DFT results

| Crystal | Space group | Case | Method | Substitution energy [eV] |
|---|---|---|---|---|
| monoclinic NbSnS2Se2 | P2/m | N atom occupying a S lattice site, 1 out of 8 | optB88-vdW | 1.3 |